Calculated properties

r²SCAN predicts that MgPd6In8 (R-3) has a B_0 of 103 GPa.
r²SCAN predicts that Cu3TiTe2Se2 (Cmm2) has a B_0 of 32 GPa.
r2SCAN+U gives YFeCrO5 (P2_1/c) a B_0 of 180 GPa.
r²SCAN predicts that Cu2MnSnTe2S2 (C2) has a B_0 of 58 GPa.
r²SCAN predicts that Y2RuAgC (P4/mmm) has a B_0 of 117 GPa.
r2SCAN+rVV10 gives C28H22Cl4N2Pt (P-1) a B_0 of 11 GPa.
r²SCAN predicts that NiRu3As6P2 (P2/m) has a B_0 of 157 GPa.
r²SCAN gives gadolinium metaborate (C2/c) a B_0 of 133 GPa.
r²SCAN gives ZrNb2P (Cmcm) a B_0 of 172 GPa.
r²SCAN predicts that La2Rh3ZnSi4 (P-4m2) has a B_0 of 135 GPa.
r²SCAN gives BaSb2B2O7 (R32) a B_0 of 83 GPa.
r2SCAN+U predicts that CoAs2O4 (P4_2/m) has a B_0 of 66 GPa.
r²SCAN gives La3Co4Sn13 (Pm-3n) a B_0 of 85 GPa.
r²SCAN predicts that Ba2GaF8 (P-1) has a B_0 of 54 GPa.
r²SCAN predicts that tricalcium tungstate (C2/m) has a B_0 of 130 GPa.
r2SCAN+rVV10 gives C2H5Cu2N5O5S (P2_1/c) a B_0 of 38 GPa.
r²SCAN gives ZrCuZn (P-62m) a B_0 of 130 GPa.
r2SCAN+rVV10 gives Ba2MgAl2As4 (C2/m) a B_0 of 51 GPa.
r²SCAN gives Pr2Pd2Pb (P4/mbm) a B_0 of 80 GPa.
r²SCAN gives Y6CrO12 (R-3) a B_0 of 155 GPa.
r2SCAN+rVV10 predicts that Nb3Br8 (P-3m1) has a B_0 of 32 GPa.
r2SCAN+rVV10 predicts that C8H17BrN2 (P2_1) has a B_0 of 13 GPa.
r²SCAN predicts that ordered SrIn0.8Al0.2 (P4/mmm) has a B_0 of 31 GPa.
r²SCAN gives Zr3Co2Au3 (P-62m) a B_0 of 148 GPa.